First-principles data

| Crystal | Space group | Method | Result |
|---|---|---|---|
| CaAl<sub>2</sub>Te<sub>4</sub> | Cccm | r2SCAN+rVV10 shifted to the HSE06 gap | refractive index at 589 nm (along a) 3.11; refractive index at 589 nm (along b) 2.85; refractive index at 589 nm (along c) 2.85 |
| Cs<sub>2</sub>RbLaCl<sub>6</sub> | C2/m | r2SCAN+rVV10 shifted to the HSE06 gap | refractive index at 589 nm (at 20° from a) 1.62; refractive index at 589 nm (along b) 1.62; refractive index at 589 nm (at 12° from c) 1.63 |
| SrBiMnSbO6 | Pc | r2SCAN+U shifted to the HSE06 gap | refractive index at 589 nm (at 17° from c) 2.16; refractive index at 589 nm (along b) 2.18; refractive index at 589 nm (at 17° from a) 2.21 |
| amidopyrine | Cc | r2SCAN+rVV10 shifted to the HSE06 gap | refractive index at 589 nm (at 30° from a) 1.61; refractive index at 589 nm (along b) 1.62; refractive index at 589 nm (at 22° from c) 1.73 |